[r2SCAN] Hg3Lu (space group Cmcm, No. 63): ΔH_f = -0.3 eV/atom